First-principles data

Cuᵢ in alpha-aluminum oxide (charge 0, spin 1/2, about C1 symmetry, nucleus: Al with 5 O at 1.79 to 2.21 Å and 1 Cu at 2.12 Å, with the most spin) was studied in HSE06 hybrid DFT (remark: this charge is never the stable one; the isotropic part lacks core polarization), where its aluminum-27 A-tensor principal value closest to zero equals 1140 MHz, its ²⁷Al principal hyperfine constant Aii (middle in magnitude) equals 1141 MHz and its largest-magnitude principal component of A(²⁷Al) equals 1230 MHz.